Calculated properties

Within r2SCAN+rVV10, a neutral S vacancy in Ge2SeS (space group R3m) (S-rich) is found to have an unrelaxed E_form of 2.77 eV and a change in total magnetization of 0.0 μ_B.
Within DFT (r2SCAN), Vac_{O} (q = 0) in ilmenite-type lithium niobate (in the oxygen-rich limit) is found to have an unrelaxed E_form of 6.24 eV and a change in total magnetization of 0.0 μ_B.
Within DFT (r2SCAN), Vac_{C} (q = 0) in cubic tantalum carbide (in the carbon-rich limit) is found to have an unrelaxed E_form of 0.90 eV and a change in total magnetization of 0.0 μ_B.
Within r2SCAN+rVV10, Vac_{Bi} (q = 0) in Ba2Zn2Bi2O (barium zinc bismuth oxide) (space group P63/mmc, no. 194) (in the bismuth-rich limit) is found to have an unrelaxed E_form of 2.84 eV.
Vac_{Ge} (q = 0) in YNiAl4Ge2 (yttrium nickel aluminum germanide) (space group R-3m, no. 166) (in the germanium-rich limit) was studied in DFT (r2SCAN), where its unrelaxed E_form equals 2.42 eV and its change in total magnetization equals 0.0 μ_B.
Within DFT (r2SCAN), Vac_{Zn} (q = 0) in KZn4P3 (potassium zinc phosphide) (space group R-3m, no. 166) (6c site (0, 0, 0.2), under Zn-rich conditions) is found to have an unrelaxed E_form of 1.34 eV and a change in total magnetization of 0.0 μ_B.
A neutral Zr vacancy in Cu2ZrTe3 (space group C2/m) (Zr-rich) was studied in r2SCAN+rVV10, where its unrelaxed E_form equals 4.70 eV.
Within DFT (r2SCAN), Vac_{Pd} (q = 0) in Pd3B (palladium boride) (space group Pnma, no. 62) (under palladium-rich conditions, 8d position at fractional coordinates 0.18, 0.07, 0.68) is found to have an unrelaxed E_form of 1.78 eV and a change in total magnetization of 0.0 μ_B.
Vac_{Ru} (q = 0) in Y5Ru2O12 (yttrium ruthenium oxide) (space group C2/m, no. 12) (in the ruthenium-rich limit) was studied in DFT (r2SCAN), where its unrelaxed E_form equals 8.98 eV.
Within DFT (r2SCAN), Vac_{Ge} (q = 0) in Zr3Ge (zirconium germanide) (space group P42/n, no. 86) (in the germanium-rich limit) is found to have an unrelaxed E_form of 4.20 eV.
Vac_{P} (q = 0) in Zn3P2S8 (space group P-4n2, no. 118) (in the phosphorus-rich limit) was studied in DFT (r2SCAN) (remark: ends as S on P's site beside a vacancy of S), where its unrelaxed E_form equals 7.18 eV and its change in total magnetization equals 1 μ_B.
Vac_{P} (q = 0) in InAlP2 (indium aluminum phosphide) (space group I-42d, no. 122) (in the phosphorus-rich limit) was studied in DFT (r2SCAN), where its unrelaxed E_form equals 4.24 eV and its change in total magnetization equals 1 μ_B.
Vac_{P} (q = 0) in chalcopyrite SnMgP2 (in the phosphorus-rich limit) was studied in DFT (r2SCAN), where its unrelaxed E_form equals 2.50 eV and its change in total magnetization equals 1 μ_B.
Within DFT (r2SCAN), Vac_{La} (q = 0) in La3Ni2Pt2Ge4 (lanthanum nickel platinum germanide) (space group Immm, no. 71) (4j, frac. coords. 0.5 0 0.35, μ_La at the La-rich limit) is found to have an unrelaxed E_form of 4.65 eV and a change in total magnetization of 0.0 μ_B.
Vac_{Ir} (q = 0) in Sc3IrC4 (scandium iridium carbide) (space group Immm, no. 71) (in the iridium-rich limit) was studied in DFT (r2SCAN), where its unrelaxed E_form equals 3.29 eV and its change in total magnetization equals 0.0 μ_B.
Within DFT (r2SCAN), Vac_{La} (q = 0) in intermetallic LaMgCu2 (space group P63/mmc, no. 194) (in the lanthanum-rich limit) is found to have an unrelaxed E_form of 3.31 eV.
Within DFT (r2SCAN), Vac_{Pd} (q = 0) in intermetallic Pd2In (space group Pnma, no. 62) (4c site (0.16, 0.25, 0.57), under Pd-rich conditions) is found to have an unrelaxed E_form of 1.19 eV and a change in total magnetization of 0.0 μ_B.
Vac_{Co} (q = 0) in γ-Zn11Co2 (in the cobalt-rich limit) was studied in DFT (r2SCAN), where its unrelaxed E_form equals 0.86 eV and its change in total magnetization equals -1.5 μ_B.
Within DFT (r2SCAN), Vac_{Er} (q = 0) in Er2RhSi3 (erbium rhodium silicide) (space group P63/mmc, no. 194) (2b site (0, 0, 0.25), under Er-rich conditions) is found to have an unrelaxed E_form of 4.58 eV and a ΔM_tot (excluding 4f moments) of 0.0 μ_B.
Within DFT (r2SCAN), Vac_{Pt} (q = 0) in intermetallic Pt3Ga7 (space group Im-3m, no. 229) (in the platinum-rich limit) is found to have an unrelaxed E_form of 2.92 eV and a change in total magnetization of 0.0 μ_B.
Vac_{O} (q = 0) in Mg2Cu3SbO6 (space group R-3c, no. 167) (in the oxygen-rich limit) was studied in DFT (r2SCAN), where its unrelaxed E_form equals 5.08 eV and its change in total magnetization equals 0.0 μ_B.
Vac_{Se} (q = 0) in Nb3Se4 (niobium selenide) (space group P63/m, no. 176) (2c site (1/3, 2/3, 0.25), Se-rich conditions) was studied in DFT (r2SCAN), where its unrelaxed E_form equals 3.63 eV and its change in total magnetization equals 0.0 μ_B.
Vac_{Ir} (q = 0) in iridium ditelluride (IrTe2) (space group C2/m, no. 12) (2a site (0, 0, 0), Ir-rich conditions) was studied in DFT (r2SCAN), where its unrelaxed E_form equals 1.48 eV and its change in total magnetization equals 0.0 μ_B.
Within DFT (r2SCAN), Vac_{Al} (q = 0) in Ga2Al4O9 (gallium aluminum oxide) (space group P-3c1, no. 165) (4d site at (1/3, 2/3, 0.31), Al-rich limit) is found to have an unrelaxed E_form of 14.23 eV and a change in total magnetization of 3 μ_B.